{"formula": "rhombohedral perovskite lanthanum aluminium oxide", "case": "Hf-H pair (Hf_Al–H_i), in its lowest form at each charge", "xc": "DFT-HSE06", "remark": "rough, as the host's stress is far from linear; the supercell may bias an open shell's anisotropy; it may have changed its form; not checked against measurements", "CTL (+1/0) referenced to the valence band edge, -2% in-plane biaxial strain on (001) [eV]": 2.046, "(+1/0) charge transition level above the VBM at +1% strain under uniaxial stress along [100], most favorable defect orientation [eV]": 1.838}
{"formula": "GaN (gallium mononitride)", "case": "Ge-Mn pair (GeGa–MnGa), in its lowest form at each charge", "xc": "DFT-HSE06", "remark": "it may have changed its form; not checked against measurements", "CTL (+1/0) referenced to the valence band edge, -2% in-plane biaxial strain on (001) [eV]": 1.268}
{"formula": "monoclinic HfO2", "sg": "P21/c", "case": "Ba on Hf's site next to W on Hf's site, in its lowest form at each charge", "xc": "DFT-HSE06", "remark": "the supercell may bias an open shell's anisotropy; its two charges lie on unlike sites or axes; it may have changed its form; not checked against measurements", "CTL (-1/-2) referenced to the valence band edge, -2% in-plane biaxial strain on (001) [eV]": 4.173}